{"formula": "ZnO", "sg": "Pbca", "case": "V_O^{0} center, in the zinc-rich limit, using a cell of 32 atoms", "xc": "DFT-PBEsol", "formation energy [eV]": 0.89}
{"formula": "TiPt4Ni3Si8", "sg": "Pm", "case": "Ni_Pt^{0} center (site 2 of 4), 32-atom supercell, elemental reference states", "xc": "DFT-PBEsol", "formation energy [eV]": 0.47}
{"formula": "Y2Sc4InN7", "sg": "C2/m", "case": "V_Y^{0} center, 42-atom supercell, elemental reference states", "xc": "TM", "remark": "doubtful: it includes the strain energy of another functional's geometry", "formation energy [eV]": 8.99}
{"formula": "Ca2RhIn8", "sg": "P4/mmm", "case": "V_In^{0} center (site 3 of 3), 33-atom supercell, elemental reference states", "xc": "DFT (LDA)", "remark": "doubtful: it includes the strain energy of another functional's geometry", "formation energy [eV]": 1.41}
{"formula": "Ti3Fe8Al", "sg": "P3m1", "case": "neutral Al-on-Fe antisite (site 2 of 4), 36-atom cell, from the pure elements", "xc": "SevenNet-0 (machine-learned potential)", "formation energy [eV]": -0.20}
{"formula": "ordered In0.5Al0.5P", "sg": "Cm", "case": "V_In^{0} center (site 3 of 3), 36-atom supercell, elemental reference states", "xc": "DFT-r2SCAN", "formation energy [eV]": 3.63}
{"formula": "Ti3GaCN", "sg": "P-3m1", "case": "V_Ti^{0} center (next to 6 N), 48-atom supercell, elemental reference states", "xc": "DFT-HSE06", "remark": "doubtful: it includes the strain energy of another functional's geometry", "formation energy [eV]": 2.98}
{"formula": "In5GaP5Sb", "sg": "Pmm2", "case": "neutral In vacancy (site 2 of 5), 24-atom cell, from the pure elements", "xc": "r²SCAN+D3(BJ)-ATM", "formation energy [eV]": 2.62}